Calculated properties

DFT (r2SCAN) run on GeMnS₃ (space group P2₁/c) finished: mean-field critical temperature = 365 K, ΘCW = -501 K
DFT (r2SCAN) run on V4Ni5Rh4 (space group I4/m) finished: per-atom electron population of the occupied V(3d) states = 3.8, centre of gravity of the occupied V 3d states with respect to the Fermi energy = -2.67 eV, per-atom electron population of the occupied Ni(3d) states = 8.8, centre of gravity of the occupied Ni 3d states with respect to the Fermi energy = -2.34 eV, per-atom electron population of the occupied Rh(4d) states = 8.2, centre of gravity of the occupied Rh 4d states with respect to the Fermi energy = -3.37 eV
DFT (r2SCAN) run on Fe₃PtTi₄ (space group P4/mmm) finished: formation energy = -0.43 eV per atom
DFT (r2SCAN) run on Al₂Co₂MnPt₂Ti (space group P-4m2) finished: mean atoms-in-molecules (AIM) basin volume for Ti = 8.9 Å^3, mean atoms-in-molecules (AIM) basin volume for Mn = 10.4 Å^3, mean atoms-in-molecules (AIM) basin volume for Co = 14.3 Å^3, mean atoms-in-molecules (AIM) basin volume for Pt = 24.8 Å^3, mean atoms-in-molecules (AIM) basin volume for Al = 5.9 Å^3